First-principles data

According to r2SCAN, Ba2 Cu1 O4 [I4/mmm] (on the lattice of Ba2AgO4) has an average nearest-neighbour interatomic distance of 2.194 Å and an avg. NN distance at the Cu site (6 neighbors) of 2.018 Å.
According to r2SCAN, ecandrewsite (ZnTiO3) (+2.4% biaxial strain in the (0001) plane, other dimensions held) has an average nearest-neighbour interatomic distance of 1.924 Å, a min. Zn–1NN distance of 2.055 Å and a distance from Zn to its farthest first-shell neighbor of 2.287 Å.
According to r2SCAN, Al1 B2 Ga2 P5 [R3m] (on the lattice of Ga2AlB2As5) has an average nearest-neighbour interatomic distance of 2.214 Å and a mean radius of the first coordination shell around the phosphorus site of 2.310 Å.
According to r2SCAN, Mg3CdS4 [P-43m] (-2.25% uniaxial strain along [001], other dimensions held) has an average nearest-neighbour interatomic distance of 2.442 Å, a min. Mg–1NN distance of 2.430 Å and a distance from Mg to its farthest first-shell neighbor of 2.430 Å.
At the r2SCAN level, Ba1 Cu1 Sn1 [P-6m2] (on the lattice of BaAuSn) shows an average nearest-neighbour interatomic distance of 3.070 Å and an avg. NN distance at the Cu site (3 neighbors) of 2.787 Å.
At the r2SCAN level, Ag1 Ca2 Cd1 [Fm-3m] (on the lattice of Ca2AgIn) shows an average nearest-neighbour interatomic distance of 3.265 Å and an avg. NN distance at the Cd site (8 neighbors) of 3.265 Å.
At the r2SCAN level, Ge4 Ir1 Pd1 [P4/mmm] (on the lattice of IrNiGe4) shows an average nearest-neighbour interatomic distance of 2.504 Å and an avg. NN distance at the Pd site (8 neighbors) of 2.514 Å.
According to HSE06, wurtzite-kesterite Ag2ZnSnS4 (+1.5% biaxial strain in the (001) plane, other dimensions held) has an average nearest-neighbour interatomic distance of 2.436 Å, a min. Sn–1NN distance of 2.413 Å and a distance from Sn to its farthest first-shell neighbor of 2.427 Å.
At the r2SCAN level, B1 In3 P4 [P-4m2] (on the lattice of Ga3BP4) shows an average nearest-neighbour interatomic distance of 2.232 Å and an avg. NN distance at the In site (4 neighbors) of 2.360 Å.
At the r2SCAN level, Te1 Zn1 (+4.5% shear strain between [110] and [001]) shows an average nearest-neighbour interatomic distance of 2.629 Å, a min. Zn–1NN distance of 2.629 Å and a distance from Zn to its farthest first-shell neighbor of 2.669 Å.
At the r2SCAN level, Sc3AlN4 [Cmmm] (-1.5% biaxial strain in the (001) plane, other dimensions held) shows an average nearest-neighbour interatomic distance of 2.155 Å, a min. Sc–1NN distance of 2.181 Å and a distance from Sc to its farthest first-shell neighbor of 2.243 Å.
At the HSE06 level, Ge1 N2 Na2 [I4/mmm] (+1.5% biaxial strain in the (100) plane, other dimensions held) shows an average nearest-neighbour interatomic distance of 2.000 Å, a min. Ge–1NN distance of 1.687 Å and a distance from Ge to its farthest first-shell neighbor of 1.687 Å.